First-principles data

Q: What does PW91 give for MnFe$_2$Ni$_3$ (space group #10)?
A: The net magnetic moment μ is 1.7 Bohr magnetons per atom.

Task: estimate the PBE result for Al$_2$NP (space group #156).
Answer: lowest optical phonon frequency at Γ (imaginary shown as negative) 147.9 1/cm

Task: estimate the r2SCAN+rVV10 result for FePS$_3$ (space group #12) (remark: not the ground state).
Answer: net magnetic moment μ 0.0 Bohr magnetons per atom

Task: estimate the PBEsol result for Al$_4$PAs$_3$ (space group #215) (under uniaxial strain of +2% in the [001] direction).
Answer: cell volume per atom 22 Å³/atom